r2SCAN meta-GGA run on KIn4 (space group No. 139) finished: calculated density = 5.53 g/cm^3, formation energy with respect to competing phases = -39 meV per atom, cohesive energy = 2.34 eV/atom, DOS at the Fermi level = 0.25 per eV per atom
r2SCAN meta-GGA run on NiSn2 (space group Fm-3m), (331) surface, no spin finished: WF = 4.41 eV
r2SCAN meta-GGA run on stannite Cu2HgSnSe4 (space group I-42m) finished: G = 22 GPa, Young's modulus E = 58 GPa
revTPSS run on Mn5B6 (space group No. 65) finished: cell volume per atom = 7.9 Å3/atom